Computed values

| crystal | symmetry | system | functional | remark | result |
|---|---|---|---|---|---|
| monoclinic ZrO$_2$ | P2$_1$/c | lanthanum–nitrogen complex (La$_{\mathrm{Zr}}$–N$_{\mathrm{O}}$) | HSE06 | the host may rearrange around La_Zr–N_O(+4) | net magnetic moment of the defect with charge +4 0 Bohr magnetons |
| HfSiO4 | I41/amd | N on O's site next to P on Si's site | HSE06 | N_O–P_Si(-4) has rearranged away from the named sites; some electrons of N_O–P_Si(-4) may be the host's own | net magnetic moment of the defect with charge -4 0 Bohr magnetons |
| C | Fd-3m | B on C's site next to O on C's site | HSE06 | another spin is within 0.1 eV | net magnetic moment of the defect with charge -1 0 Bohr magnetons |
| rutile SnO$_2$ | - | fluorine–fluorine complex (F$_{\mathrm{O}}$–F$_{\mathrm{O}}$) | HSE06 | - | net magnetic moment of the defect with charge +2 0 Bohr magnetons |
| diamond cubic Si | Fd$\bar{3}$m | bismuth–vacancy pair (Bi$_{\mathrm{Si}}$–V$_{\mathrm{Si}}$) | HSE06 | another spin is within 0.1 eV | net magnetic moment of the defect with charge +1 2 Bohr magnetons; net magnetic moment of the defect with charge 0 1 Bohr magnetons; net magnetic moment of the defect with charge -1 2 Bohr magnetons |
| cubic GaAs | - | indium–tellurium complex (In$_{\mathrm{Ga}}$–Te$_{\mathrm{As}}$) | HSE06 | - | net magnetic moment of the defect with charge +1 0 Bohr magnetons |
| α-Al$_2$O$_3$ | R$\bar{3}$c | lithium dopant on an aluminum site (Li$_{\mathrm{Al}}$) | HSE06 | the host may rearrange around Li_Al(+2) | net magnetic moment of the defect with charge +2 2 Bohr magnetons |
| 2H-AlN | - | hydrogen–nitrogen complex (H$_{\mathrm{i}}$–N$_{\mathrm{i}}$) | HSE06 | - | net magnetic moment of the defect with charge +2 0 Bohr magnetons; net magnetic moment of the defect with charge +1 1 Bohr magnetons; net magnetic moment of the defect with charge 0 0 Bohr magnetons; net magnetic moment of the defect with charge -2 0 Bohr magnetons |
| 4H-SiC | P63mc | B on C's site next to interstitial F | HSE06 | B_C–F_i(+4) may not be converged | net magnetic moment of the defect with charge +4 0 Bohr magnetons |
| α-quartz SiO$_2$ | P3$_2$21 | arsenic–gallium complex (As$_{\mathrm{Si}}$–Ga$_{\mathrm{Si}}$) | HSE06 | - | net magnetic moment of the defect with charge +1 1 Bohr magnetons; net magnetic moment of the defect with charge 0 0 Bohr magnetons; net magnetic moment of the defect with charge -2 0 Bohr magnetons |
| Hf1 O4 Zr1 | Pc | aluminum–tantalum complex (Al$_{\mathrm{Hf}}$–Ta$_{\mathrm{Hf}}$), ordered alloy phase | HSE06 | some electrons of Al_Hf–Ta_Hf(-4) may be the host's own; Al_Hf–Ta_Hf(-4) may not be converged | net magnetic moment of the defect with charge -4 0 Bohr magnetons |
| bixbyite In$_2$O$_3$ | - | silicon–vacancy complex (Si$_{\mathrm{In}}$–V$_{\mathrm{In}}$) | HSE06 | - | net magnetic moment of the defect with charge -2 0 Bohr magnetons |